* PbMg3Cd4Zn8Se16 (P-4m2): HSEsol cell volume per atom 25 A^3/atom
* MoZnGa2 (I4/mmm): r2SCAN calculated energy gap 0.0 eV
* Sc4Ge5Cl (Cmcm): r2SCAN+rVV10 cell volume per atom 19 A^3/atom
* V17S32 (P-1): r2SCAN crystallographic density D_x 3.52 g/cc, formation energy ΔE_cp relative to the most competing phases 20 meV per atom, cohesive energy 4.62 eV per atom
* orthorhombic Sn₁₂Ge₄O₃₁S (#42): HSE06 cell volume per atom 12 A^3/atom
* monoclinic IrSiTe (#14), (100) slab: r2SCAN+rVV10 valence band maximum below the vacuum level 5.3 eV
* monoclinic Ag₁₅AuHg₃In₅ (#12): r2SCAN crystallographic density D_x 10.94 g/cc, cohesive energy 2.52 eV per atom, electronic DOS g(E_F) 0.293 per eV per atom
* B-Nb2O5 (C2/c), (111) surface: band alignment in G0W0 (on r2SCAN's bands) quasiparticle ionisation energy (IE) from G_0W_0 8.34 eV, EA (G0W0, most stable surface) 4.26 eV; vs measured: Nb2O5 (phase not stated): ionisation energy = 7.79 eV, electron affinity = 4.25 eV